Relaxed structures from a DFT study of these cases:
- solid LiMg(hmds)3; molecular crystal
- gaseous LiMg(hmds)3

They can include metastable forms, forms that only their symmetry keeps from distorting, and reference structures, such as a clean host or a free molecule. Many lattices were held, and may come from another functional.

The crystal (LiMgSi6C18H54N3), relaxed in rev-vdW-DF2 with the lattice free:
{"group": "P-1", "cell": {"a": 8.814, "b": 11.352, "c": 16.305, "alpha": 97.33, "beta": 93.63, "gamma": 104.01}, "sites": [["C", "2i", 0.011, 0.8048, 0.323], ["C", "2i", 0.0309, 0.641, 0.6358], ["C", "2i", 0.0883, 0.5894, 0.2218], ["C", "2i", 0.1011, 0.2908, 0.1145], ["C", "2i", 0.1069, 0.9296, 0.8246], ["C", "2i", 0.1408, 0.2813, 0.8516], ["C", "2i", 0.1477, 0.8941, 0.0026], ["C", "2i", 0.1502, 0.8931, 0.5825], ["C", "2i", 0.2215, 0.594, 0.0108], ["C", "2i", 0.2577, 0.6724, 0.5039], ["C", "2i", 0.2814, 0.185, 0.3101], ["C", "2i", 0.2876, 0.3132, 0.5534], ["C", "2i", 0.4291, 0.0113, 0.2098], ["C", "2i", 0.4422, 0.2661, 0.7141], ["C", "2i", 0.4459, 0.027, 0.3979], ["C", "2i", 0.4567, 0.4871, 0.3439], ["C", "2i", 0.4774, 0.5821, 0.8942], ["C", "2i", 0.4954, 0.1863, 0.992], ["H", "2i", 0.0083, 0.3266, 0.3042], ["H", "2i", 0.0109, 0.9727, 0.8403], ["H", "2i", 0.0277, 0.8679, 0.5539], ["H", "2i", 0.0405, 0.2167, 0.8721], ["H", "2i", 0.042, 0.9241, 0.0188], ["H", "2i", 0.0473, 0.5477, 0.6374], ["H", "2i", 0.0513, 0.5096, 0.1724], ["H", "2i", 0.061, 0.7841, 0.3816], ["H", "2i", 0.0692, 0.3694, 0.411], ["H", "2i", 0.0727, 0.1397, 0.6612], ["H", "2i", 0.0843, 0.8954, 0.7574], ["H", "2i", 0.1077, 0.8631, 0.2953], ["H", "2i", 0.1139, 0.3587, 0.0711], ["H", "2i", 0.1387, 0.5595, 0.2768], ["H", "2i", 0.1398, 0.5125, 0.974], ["H", "2i", 0.144, 0.3412, 0.1772], ["H", "2i", 0.1493, 0.6482, 0.0432], ["H", "2i", 0.1521, 0.6419, 0.4586], ["H", "2i", 0.1566, 0.9596, 0.6389], ["H", "2i", 0.1758, 0.8406, 0.0504], ["H", "2i", 0.178, 0.1056, 0.3043], ["H", "2i", 0.1788, 0.2304, 0.0974], ["H", "2i", 0.184, 0.6565, 0.1997], ["H", "2i", 0.1879, 0.3559, 0.9038], ["H", "2i", 0.1954, 0.2272, 0.5501], ["H", "2i", 0.2142, 0.0068, 0.8358], ["H", "2i", 0.2242, 0.941, 0.5388], ["H", "2i", 0.2327, 0.232, 0.8404], ["H", "2i", 0.2372, 0.3771, 0.5213], ["H", "2i", 0.2454, 0.9767, 0.0062], ["H", "2i", 0.2695, 0.2349, 0.2575], ["H", "2i", 0.2777, 0.246, 0.3677], ["H", "2i", 0.2895, 0.5626, 0.0589], ["H", "2i", 0.2996, 0.5907, 0.5135], ["H", "2i", 0.3117, 0.9476, 0.2067], ["H", "2i", 0.3268, 0.9651, 0.3921], ["H", "2i", 0.349, 0.7341, 0.4751], ["H", "2i", 0.3497, 0.181, 0.7145], ["H", "2i", 0.3725, 0.5228, 0.3808], ["H", "2i", 0.3833, 0.2927, 0.5181], ["H", "2i", 0.3943, 0.4453, 0.2824], ["H", "2i", 0.3997, 0.1495, 0.0294], ["H", "2i", 0.4093, 0.4919, 0.8619], ["H", "2i", 0.4273, 0.055, 0.1529], ["H", "2i", 0.4418, 0.2207, 0.9399], ["H", "2i", 0.4429, 0.4326, 0.0553], ["H", "2i", 0.4453, 0.3729, 0.1498], ["H", "2i", 0.4568, 0.8899, 0.0339], ["H", "2i", 0.4633, 0.7588, 0.3203], ["H", "2i", 0.4639, 0.0842, 0.4593], ["H", "2i", 0.4693, 0.03, 0.6033], ["H", "2i", 0.4878, 0.4138, 0.3745], ["H", "2i", 0.4886, 0.0487, 0.7951], ["H", "2i", 0.492, 0.3021, 0.7789], ["Li", "2i", 0.3303, 0.8646, 0.7963], ["Mg", "2i", 0.2692, 0.6245, 0.7505], ["N", "2i", 0.2305, 0.4417, 0.7188], ["N", "2i", 0.2488, 0.7303, 0.8636], ["N", "2i", 0.3567, 0.7732, 0.6866], ["Si", "2i", 0.0788, 0.3392, 0.7538], ["Si", "2i", 0.1065, 0.8056, 0.8937], ["Si", "2i", 0.2103, 0.7501, 0.6048], ["Si", "2i", 0.3546, 0.683, 0.9417], ["Si", "2i", 0.3656, 0.3853, 0.664], ["Si", "2i", 0.4612, 0.1235, 0.3117]]}

A free molecule (18 C, 54 H, 1 Li, 1 Mg, 3 N and 6 Si atoms), relaxed in rev-vdW-DF2:
83
pbc="F F F"
H 3.529 2.525 0.054
H 4.763 2.348 -1.213
H 4.864 1.374 0.274
H 1.446 0.632 -3.165
H 2.61 1.977 -3.222
H 1.303 1.994 -2.024
H 4.864 0.036 -3.062
H 3.796 -1.38 -2.903
H 5.096 -1.105 -1.721
H 5.31 -1.054 0.712
H 4.927 -2.125 2.076
H 4.453 -0.409 2.133
H 2.242 -3.624 -0.845
H 3.45 -4.159 0.349
H 3.948 -3.181 -1.051
H 1.707 -1.377 2.897
H 2.189 -3.076 2.701
H 0.743 -2.466 1.862
H -2.138 2.528 2.729
H -2.302 4.066 1.852
H -1.085 3.899 3.135
H 0.623 0.873 2.51
H 1.296 2.442 2.923
H 1.918 1.57 1.507
H 1.081 4.872 1.162
H -0.046 4.951 -0.208
H 1.43 3.966 -0.329
H -3.838 -3.161 -0.698
H -3.152 -3.565 -2.283
H -3.613 -1.891 -1.922
H 0.704 -1.821 -2.054
H -0.687 -0.888 -2.668
H -0.472 -2.574 -3.155
H 0.239 -4.116 0.176
H -0.547 -4.811 -1.26
H -1.418 -4.754 0.287
H -3.632 3.614 -0.058
H -3.592 4.227 -1.727
H -2.376 4.77 -0.555
H -0.2 3.759 -2.779
H -1.714 3.506 -3.679
H -0.515 2.193 -3.554
H -3.365 -3.735 1.504
H -1.915 -3.864 2.528
H -3.426 -3.216 3.204
H -0.513 -1.254 3.661
H -2.149 -0.913 4.267
H -1.285 0.32 3.335
H -2.692 0.205 -2.409
H -3.686 1.573 -2.902
H -3.949 0.883 -1.322
H -4.517 -0.589 2.534
H -4.473 -0.778 0.777
H -3.721 0.641 1.587
N 2.167 -0.467 -0.216
C 4.167 1.793 -0.469
C 2.02 1.339 -2.542
C 4.333 -0.603 -2.336
C 4.545 -1.286 1.471
C 3.152 -3.32 -0.303
C 1.767 -2.205 2.171
C -1.575 3.373 2.298
C 1.001 1.811 2.066
C 0.623 4.279 0.354
C -3.162 -2.799 -1.489
C -0.37 -1.881 -2.303
C -0.72 -4.2 -0.358
C -2.96 3.898 -0.885
C -0.986 3.022 -3.006
C -2.792 -3.238 2.302
C -1.466 -0.763 3.414
N -0.937 1.738 -0.181
N -1.341 -1.308 0.413
Mg 0.242 -0.011 0.02
Si 3.136 0.446 -1.313
Si 2.874 -1.743 0.707
Si -0.279 2.78 1.058
Si -1.403 -2.512 -0.847
C -3.147 1.141 -2.044
C -3.875 -0.457 1.648
Si -1.882 2.454 -1.454
Si -2.268 -1.483 1.87
Li -2.377 0.344 -0.016
